Relaxed structures from a DFT study of N on O's site next to Zr on Al's site in Al2O3 (R-3c)

They can include metastable forms, forms that only their symmetry keeps from distorting, and reference structures, such as a clean host or a free molecule. Many lattices were held, and may come from another functional. Learned potentials proposed many of the starting structures, and made any amorphous part.

A supercell with the defect (75 Al, 1 N, 113 O and 1 Zr atoms, charge -1, net moment 1 μB), relaxed in HSE06:
190
Lattice="4.7596 10.9917 -4.3321 7.1393 -9.6178 -4.3321 -11.8989 -1.374 -4.3321" pbc="T T T"
Al 0.011 0.002 -11.073
Al 0.044 -2.712 -10.578
Al -2.376 1.374 -10.591
Al 2.382 1.382 -10.586
O 4.024 -1.253 -9.757
O 6.206 0.007 -9.758
O -0.725 1.275 -9.75
O -3.128 -5.55 -9.651
O -0.773 -4.083 -9.655
N -3.158 -2.871 -9.682
O 1.685 -2.851 -9.744
O -0.696 -1.232 -9.739
O -3.307 0.02 -9.745
O 1.471 0.018 -9.735
O 4.032 1.272 -9.746
O -3.105 2.861 -9.749
O 1.654 2.862 -9.737
O -0.928 4.122 -9.737
O -3.112 5.381 -9.75
Al -4.768 -5.509 -8.888
Al 0.019 -5.5 -8.88
Al -2.392 -1.397 -8.924
Al 2.385 -1.364 -8.901
Al 7.095 -1.371 -8.907
Al -4.744 2.731 -8.905
Al 0 2.748 -8.905
Al 4.761 2.756 -8.906
Al -2.373 6.861 -8.908
Al -4.759 -8.25 -8.417
Al -2.395 -4.094 -8.418
Al 2.382 -4.117 -8.418
Al -4.755 -0.009 -8.421
Al -0.003 -0.001 -8.425
Al 4.74 0.02 -8.42
Al 9.506 0.047 -8.444
Al -2.379 4.118 -8.427
Al 2.377 4.123 -8.422
Al -4.722 8.254 -8.424
O 7.607 -2.627 -7.662
O 10.606 -1.14 -7.655
O -3.83 -9.618 -7.577
O -1.651 -8.351 -7.578
O -6.416 -8.347 -7.583
O 0.73 -6.765 -7.575
O -6.231 -5.503 -7.576
O -1.449 -5.488 -7.561
O 3.291 -5.507 -7.584
O 5.447 -4.253 -7.59
O -6.408 -2.641 -7.58
O 3.107 -2.631 -7.577
O 0.926 -1.373 -7.575
O 5.61 -1.325 -7.565
O -6.412 -0.117 -7.577
O -1.648 -0.108 -7.581
O 3.094 -0.102 -7.581
O 7.846 -0.088 -7.614
O -4.022 1.484 -7.583
O 0.724 1.49 -7.579
O 5.484 1.502 -7.586
O 10.252 1.521 -7.589
O -6.191 2.727 -7.585
O -1.459 2.748 -7.581
O 3.298 2.748 -7.584
O 8.059 2.755 -7.585
O -4.028 4.007 -7.584
O 0.726 4.014 -7.573
O 5.489 4.013 -7.591
O -6.404 5.609 -7.584
O -1.655 5.6 -7.596
O 3.104 5.608 -7.571
O -3.827 6.862 -7.587
O 0.924 6.872 -7.576
O -1.656 8.135 -7.589
O -6.318 8.174 -7.57
O -4.011 9.743 -7.585
O -4.054 -6.789 -7.539
O -4.046 -4.27 -7.535
O 0.762 -4.242 -7.537
O -1.635 -2.629 -7.527
O -3.849 -1.342 -7.527
Zr 9.521 -2.717 -6.819
Al -7.142 -6.87 -6.738
Al -2.383 -6.862 -6.741
Al 2.375 -6.873 -6.737
Al -4.751 -2.753 -6.745
Al 0.005 -2.751 -6.731
Al 4.756 -2.741 -6.742
Al -7.136 1.363 -6.74
Al -2.376 1.365 -6.743
Al 2.374 1.378 -6.739
Al 7.143 1.374 -6.739
Al -4.758 5.489 -6.735
Al -0.011 5.507 -6.745
Al 4.754 5.487 -6.743
Al -2.373 9.62 -6.737
Al 2.382 -9.617 -6.262
Al 4.749 -5.493 -6.259
Al -7.131 -1.379 -6.257
Al -2.377 -1.378 -6.263
Al 2.376 -1.374 -6.256
Al -4.756 2.74 -6.26
Al -0.004 2.748 -6.262
Al 4.765 2.737 -6.266
Al -2.396 6.872 -6.271
Al 7.142 6.867 -6.262
Al -4.76 -5.501 -6.247
Al -0.003 -5.491 -6.248
Al 7.11 -1.363 -6.213
Al -9.515 2.678 -6.23
Al 2.377 6.875 -6.246
O -0.76 6.754 -5.467
O 3.854 9.648 -5.472
O 4.035 -9.713 -5.425
O 1.652 -8.133 -5.418
O 6.407 -8.13 -5.42
O -0.922 -6.868 -5.409
O 3.832 -6.868 -5.417
O -3.107 -5.612 -5.398
O 1.648 -5.615 -5.404
O 6.395 -5.62 -5.413
O -5.49 -4.014 -5.405
O -0.723 -4.013 -5.393
O 4.009 -4.018 -5.417
O -8.054 -2.753 -5.416
O 6.172 -2.771 -5.408
O -3.303 -2.75 -5.402
O 1.456 -2.745 -5.405
O -10.234 -1.485 -5.426
O -5.49 -1.491 -5.405
O -0.727 -1.483 -5.402
O 4.014 -1.486 -5.403
O -7.86 0.101 -5.406
O -3.101 0.114 -5.407
O 1.645 0.112 -5.414
O 6.381 0.141 -5.413
O -10.452 1.333 -5.411
O -5.673 1.365 -5.417
O -0.922 1.378 -5.42
O 3.83 1.369 -5.42
O -7.851 2.615 -5.404
O -3.109 2.631 -5.419
O 1.647 2.629 -5.419
O 6.411 2.641 -5.419
O -5.473 4.224 -5.41
O -0.742 4.228 -5.418
O 4.044 4.216 -5.447
O -3.303 5.491 -5.42
O 1.46 5.497 -5.393
O 6.225 5.488 -5.417
O 4.028 6.761 -5.389
O 1.65 8.363 -5.408
O 6.425 8.358 -5.423
Al 4.761 -8.227 -4.572
Al -2.379 -4.121 -4.566
Al 2.374 -4.125 -4.572
Al -9.514 -0.012 -4.566
Al -4.755 -0.005 -4.575
Al -0.008 0 -4.577
Al 4.752 0 -4.571
Al -2.401 4.113 -4.573
Al 2.397 4.086 -4.576
Al 4.787 8.296 -4.589
Al 2.378 -6.869 -4.093
Al 4.755 -2.754 -4.095
Al -4.76 -2.748 -4.093
Al 0 -2.744 -4.088
Al 2.374 1.346 -4.091
Al -7.137 1.369 -4.092
Al -2.383 1.372 -4.098
Al -0.053 5.467 -4.115
Al 4.812 5.473 -4.114
O 0.738 -1.259 -3.257
O -1.459 0.008 -3.265
O 3.305 -0.015 -3.25
O 0.72 1.261 -3.254
O -1.658 2.855 -3.253
O 0.919 4.114 -3.253
O 3.215 5.179 -3.283
O 3.104 -5.386 -3.246
O 0.918 -4.122 -3.239
O -1.65 -2.863 -3.243
O 3.107 -2.866 -3.247
O -4.027 -1.262 -3.246
O -6.212 0.002 -3.248
O -4.031 1.262 -3.25
O 3.101 2.784 -3.234
Al -2.367 -1.368 -2.414
Al 2.382 -1.379 -2.408
Al -0.012 2.75 -2.404
Al 0.011 0.015 -1.941
